Computed values

Crystal	Symmetry	Functional	Result
KHS	Pmc21	HSE	calculated VBM–CBM gap 4.1 eV
UPd5Al2	Fmmm	r²SCAN	electronic DOS in a window of about ±0.4 eV centered on the Fermi energy 0.638 states/eV per atom; electron spin polarization in an energy window around E_F 61.01 %; largest local spin magnetic moment μ_spin 2.321 μB